First-principles data

r2SCAN+rVV10 run on Pt2CuAl (space group I4/mmm) finished: theoretical band gap = 0.00 eV
r²SCAN run on Nb3Mo2Ge3C (space group P63/mcm) finished: bulk modulus = 213 GPa
r²SCAN run on TaWSi (space group P-62m) finished: theoretical band gap = 0.00 eV
r²SCAN run on Sc2Ti3C2N3 (space group I4/mmm) finished: shear modulus = 192 GPa, Young's modulus = 455 GPa